Simulation summary

| Compound | Space group | Case | Functional | Result | experiment |
|---|---|---|---|---|---|
| SiP | Pnnm | - | HSE06 | lattice parameter along the a axis 5.852 Å; length of lattice vector b 7.869 Å; lattice constant c 3.540 Å; calculated density 2.406 g/cc; mean nearest-neighbour (NN) spacing 2.233 Å; average distance between P and its 3 nearest neighbours 2.239 Å | SiP (Cmc21): density 2.4 g/cm³ (powder) |
| YNi2Zn | Pmma, No. 51 | (001) surface plane, 13.0 Å thick | r²SCAN | vacuum work function 3.5 eV | - |